Computed values

Crystal; Symmetry; Method; Largest atomic magnetic moment [μ_B]; net magnetization [T]; Modulus of the electron spin polarization P(EF) [%]; Energetic preference for ferromagnetism over the lowest-lying alternative ordering [meV per magnetic atom]
La2CoPd; No. 38; r²SCAN; 1.41; 0.00; 0.0; -41